## H-free amorphous silicon oxycarbide with 9 at.% C (Si42C10O64 model), reaction Si-O + HBr → Si-Br + H-O of one molecule with one Si-O bond, single typical site: bond length 1.63 Å, Si under attack with 4 O neighbors, departing O with 2 Si neighbors and a bond angle of 134°
r2SCAN+rVV10 results
remark: this method missed its lab check on reaction energies; the glass is a bond-switching model; the attacked bond doesn't fully break
free energy of reaction (each gas at 1 bar, 25 °C): 1.91 eV
free energy of reaction (each gas at 1 bar, 400 °C): 2.50 eV
free energy of reaction (each gas at 1 bar, 900 °C): 3.25 eV

## organosilicate glass (SiCOH) with one methyl group to three Si (modelled as Si30C10O55H30), reaction Si-CH3 + H2S → Si-SH + CH4 of one molecule with one Si-CH3 bond, at one 1.84 Å bond picked for a low product, with the attacked Si bonded to 3 O and 1 C, and the leaving C to 3 H and 1 Si at angles of 110°, 111° and 112° to the bond
r2SCAN+rVV10 results
remark: this method missed its lab check on reaction energies; the glass is a bond-switching model
free energy of reaction (each gas at 1 bar, with the by-product removed to the gas, 25 °C): -0.57 eV
free energy of reaction (each gas at 1 bar, with the by-product removed to the gas, 400 °C): -0.51 eV
free energy of reaction (each gas at 1 bar, with the by-product removed to the gas, 900 °C): -0.42 eV

## non-crystalline GeS2, reaction S-S + CH3OH → S-OCH3 + H-S of one molecule with one S-S bond, representative 2.05 Å S–S bond, attacked S with 1 S + 1 Ge neighbours, leaving S with 1 S + 1 Ge at 101° to the bond
r2SCAN+rVV10 results
remark: this method missed its lab check on reaction energies; a learned potential made the glass
free energy of reaction (each gas at 1 bar, 25 °C): 1.19 eV
free energy of reaction (each gas at 1 bar, 400 °C): 1.81 eV
free energy of reaction (each gas at 1 bar, 900 °C): 2.58 eV

## non-crystalline MgSiO3, reaction Mg-O + HCl → Mg-Cl + H-O of one molecule with one Mg-O bond, one reaction site selected for a low transition state, bond length 1.91 Å, 5 O on the attacked Mg, 1 Si and 2 Mg on the leaving O, angles to that bond at O of 88° and 170°
r2SCAN+rVV10 results
remark: this method missed its lab check on reaction energies; a learned potential made the glass; other bonds change too; the search is unsure in glasses with a metal; the molecule falls apart with no barrier; the attacked bond doesn't fully break
free energy of reaction (each gas at 1 bar, 25 °C): -0.75 eV
free energy of reaction (each gas at 1 bar, 400 °C): -0.16 eV
free energy of reaction (each gas at 1 bar, 900 °C): 0.60 eV

## non-crystalline HfAl2O5, reaction Hf-O + NH3 → Hf-NH2 + H-O of one molecule with one Hf-O bond, for one 2 Å bond chosen as representative, with 7 O around the Hf under attack and 1 Al plus 2 Hf around the leaving O, at 103° and 121° to the bond
r2SCAN+rVV10 results
remark: this method missed its lab check on reaction energies; a learned potential made the glass; other bonds change too; the search is unsure in glasses with a metal; the attacked bond doesn't fully break
free energy of reaction (each gas at 1 bar, 25 °C): 2.15 eV
free energy of reaction (each gas at 1 bar, 400 °C): 2.81 eV
free energy of reaction (each gas at 1 bar, 900 °C): 3.66 eV

## non-crystalline LaAlO3, reaction Al-O + H2 → Al-H + H-O of one molecule with one Al-O bond, at a representative 1.81 Å Al–O bond, with the attacked Al coordinated by 5 O, and the leaving O by 2 Al and 1 La at 114° and 125° to that bond
r2SCAN+rVV10 results
remark: this method missed its lab check on reaction energies; a learned potential made the glass; other bonds change too; the search is unsure in glasses with a metal; the attacked bond doesn't fully break
free energy of reaction (each gas at 1 bar, 25 °C): 2.15 eV
free energy of reaction (each gas at 1 bar, 400 °C): 2.67 eV
free energy of reaction (each gas at 1 bar, 900 °C): 3.38 eV

## non-crystalline Al3O3N, reaction Al-N + NH3 → Al-NH2 + H-N of one molecule with one Al-N bond, for cleavage of one typical Al–N bond of length 2.04 Å, Al center bound to 4 O and 1 N, departing N bound to 4 Al, angles at N of 108°, 117° and 124° to the bond
r2SCAN+rVV10 results
remark: this method missed its lab check on reaction energies; a learned potential made the glass; other bonds change too; the search is unsure in glasses with a metal; the molecule splits at another bond first
free energy of reaction (each gas at 1 bar, 25 °C): 2.46 eV
free energy of reaction (each gas at 1 bar, 400 °C): 3.16 eV
free energy of reaction (each gas at 1 bar, 900 °C): 4.06 eV

## non-crystalline AlN, reaction Al-N + CH3OH → Al-OCH3 + H-N of one molecule with one Al-N bond, for one 1.86 Å bond chosen for a low-energy transition state, attacked Al bonded to 4 N, leaving N bonded to 4 Al at 86°, 107° and 162° to that bond
r2SCAN+rVV10 results
remark: this method missed its lab check on reaction energies; a learned potential made the glass; other bonds change too; the search is unsure in glasses with a metal; the molecule falls apart with no barrier; the attacked bond doesn't fully break
free energy of reaction (each gas at 1 bar, 25 °C): 2.42 eV
free energy of reaction (each gas at 1 bar, 400 °C): 3.20 eV
free energy of reaction (each gas at 1 bar, 900 °C): 4.21 eV

## methylated silica glass (SiCOH) with equal numbers of methyl groups and Si atoms (simulation cell Si22C22O33H66), reaction Si-O + H2S → Si-SH + H-O of one molecule with one Si-O bond, one bond chosen for a low TS, 1.63 Å long, coordination 3 O + 1 C at the attacked Si and 2 Si at the leaving O, angle at that O 132°
r2SCAN+rVV10 results
remark: this method missed its lab check on reaction energies; the glass is a bond-switching model
free energy of reaction (each gas at 1 bar, 25 °C): 1.22 eV
free energy of reaction (each gas at 1 bar, 400 °C): 1.81 eV
free energy of reaction (each gas at 1 bar, 900 °C): 2.56 eV

## BPSG with an atomic ratio B:P:Si = 3:2:14 (modeled as Si28B6P4O75), reaction B-O + CH3OH → B-OCH3 + H-O of one molecule with one B-O bond, breaking one 1.35 Å bond picked to give a low-energy product, where the target B has 3 bonds to O and the outgoing O has 1 to B and 1 to Si, meeting at 155°
r2SCAN+rVV10 results
remark: this method missed its lab check on reaction energies; the glass is a bond-switching model; other bonds change too
free energy of reaction (each gas at 1 bar, 25 °C): -0.34 eV
free energy of reaction (each gas at 1 bar, 400 °C): 0.35 eV
free energy of reaction (each gas at 1 bar, 900 °C): 1.23 eV

## non-crystalline Ta2O5, reaction Ta-O + HBr → Ta-Br + H-O of one molecule with one Ta-O bond, single site chosen for a low-energy TS and product: bond length 1.9 Å, Ta under attack bound to 5 O, departing O bound to 2 Ta with a bond angle of 147°
r2SCAN+rVV10 results
remark: this method missed its lab check on reaction energies; a learned potential made the glass; other bonds change too; the search is unsure in glasses with a metal; the attacked bond doesn't fully break
free energy of reaction (each gas at 1 bar, 25 °C): 0.20 eV
free energy of reaction (each gas at 1 bar, 400 °C): 0.81 eV
free energy of reaction (each gas at 1 bar, 900 °C): 1.59 eV

## amorphous Nb2O5, reaction Nb-O + HF → Nb-F + H-O of one molecule with one Nb-O bond, at one 1.79 Å bond picked for a low transition state, with the attacked Nb bonded to 6 O, and the leaving O to 2 Nb at an angle of 144° to the bond
r2SCAN+rVV10 results
remark: this method missed its lab check on reaction energies; a learned potential made the glass; other bonds change too; the search is unsure in glasses with a metal; the molecule falls apart with no barrier; the attacked bond doesn't fully break
free energy of reaction (each gas at 1 bar, 25 °C): -0.50 eV
free energy of reaction (each gas at 1 bar, 400 °C): 0.04 eV
free energy of reaction (each gas at 1 bar, 900 °C): 0.74 eV